substrate-free HfO2 film 6 cation layers thick, cut parallel to the (001) plane of the monoclinic P21/c crystal, 2×1 cell, bare, 1 Zr_Hf per 53 Å² cell, dopants in the middle layers; r²SCAN on r²SCAN+rVV10 geometries (remark: not checked against measurements); solution energy (taking up monoclinic ZrO2 and giving off monoclinic HfO2): 0.002 eV per Zr; doping-induced change in vacuum-level offset (absolute value): 0.01 eV